DFT results

- amorphous SiO2 with 4.1 OH per nm², reaction O-H* + Ta(NMe2)5 → O-Ta(NMe2)4* + HNMe2 (first ligand exchange), 1.45 nm² cell: r²SCAN+rVV10 (remark: one patch of a glass that a learned potential made) newly formed Ta–O bond distance in the final state 1.98 Å
- hydroxylated anatase TiO<sub>2</sub>(001) (4.7 terminal OH nm⁻²), reaction O-H* + Ta(NMe2)5 → O-Ta(NMe2)4* + HNMe2 (first ligand exchange), surface supercell of 1.28 nm²: r²SCAN+rVV10 new Ta-O bond length in the product 2.05 Å